bixbyite yttrium oxide, Hf-for-Y substitution complexed with a vacancy on the Y sublattice, q = -2, Y sites with Y–O = 2.28 Å (×6) and Y–O = 2.25–2.33 Å (×6), respectively by r2SCAN (remark: such values missed their lab check, which had only other elements) → mean initial-state Y 3d binding energy shift of 2 atoms at 3.0 Å from the defect centre, relative to the pristine crystal -0.57 eV, defect-induced change in the 3d binding energy of one yttrium atom 3.3 Å from the center of the defect (initial-state model, relative to the perfect crystal) -0.40 eV, mean initial-state Y 3d binding energy shift of 2 atoms at 4.6 Å from the defect centre, relative to the pristine crystal -0.81 eV, defect-induced change in the 3d binding energy of one yttrium atom 5.2 Å from the center of the defect (initial-state model, relative to the perfect crystal) -0.80 eV
amorphous ternary oxide containing indium and gallium in a mole ratio of 1 to 2, O atom (bonded to 2 In and 1 Ga; 2.89 Å from the defect) at an O vacancy holding two H (charge +2; as one H on metal and a hydroxyl; the missing O was bonded to 3 Ga; nearest metals Ga at 1.8 Å, Ga at 2.3 Å, Ga at 2.7 Å, Ga at 3.0 Å and Ga at 3.0 Å) by r2SCAN (remark: not checked against measurements; a learned potential made the glass; without the cell's charged background, about 0.2 eV higher per unit of positive charge; with the core hole its sign may differ) → ΔE_B(O 1s, initial state) with respect to the pristine-film O average -0.44 eV, initial-state O 1s core-level binding energy shift relative to the same atom in the defect-free structure 0.04 eV